According to PBEsol, Al6PAs5 in C222 has a mean atomic volume of 22.5 A^3/atom.

At the PET-OMat-S (machine-learned potential) level, Al2NP in P-4m2, No. 115 shows an incompressibility of 120 GPa.

At the HISS level, F2Fe2OPb2S2 in I4/mmm, No. 139 (pressurized to 2 GPa) (remark: doubtful) shows a calculated electronic band gap of 2.35 eV.

According to HSE06, BaIr2Ni in R3m, No. 160 has a calculated electronic band gap of 0.00 eV.

According to PET-OMAD-S (machine-learned potential), Cd5S2Te4Zn in P3m1, No. 156 has a formation enthalpy of -0.44 eV per atom.

At the HSE06 level, IrRhV in P63/mmc, No. 194 shows a density of electronic states g(E) within roughly 0.2 eV on either side of the Fermi level of 0.499 states/eV per atom, a GH of 145.7 GPa, an E_VRH of 378.1 GPa, an elastic constant C11 of 529.5 GPa, an elastic constant C12 of 251.8 GPa and an elastic constant C13 of 164.2 GPa.

According to r2SCAN, Mo2P3V in R32, No. 155 has a density of electronic states g(E) within roughly 0.4 eV on either side of the Fermi level of 0.504 states/eV per atom and an excess enthalpy over a mechanical mixture of P-6m2 MoP and P-6m2 VP of -6.345 meV atom⁻¹.

According to r2SCAN+D3(BJ), SiCl3Br in Pmn21 has a theoretical density of 2.370 g/cm³, an average distance from each atom to its closest neighbor of 2.056 Å, a cell parameter a of 7.672 Å, a unit-cell edge length b of 6.440 Å, a unit-cell edge length c of 6.080 Å and an average distance from the Si site to its 4 nearest neighbors of 2.064 Å.

At the rVV10 level, AsCaGeRu2 in I4mm, No. 107 (+1% (100) biaxial strain) shows a density of electronic states g(E) within roughly 0.2 eV on either side of the Fermi level of 0.586 states/eV per atom, an E_strain of 1.930 meV atom⁻¹ and a ⟨σ∥⟩ (tension positive) of 1.607 GPa.

At the SevenNet-0+D3(BJ) (machine-learned potential) level, BiSSb3SeTe4 in Cm, No. 8 shows a formation enthalpy of -0.21 eV per atom.

At the r2SCAN+D4 level, AgLi2PS2Se2 in Fmm2, No. 42 (remark: doubtful) shows an electron band mass of 0.54 m_e.

According to SevenNet-l3i5+D3(BJ) (machine-learned potential), Br2I2LaO4Y3 in I4mm, No. 107 has a formation enthalpy of -3.01 eV per atom.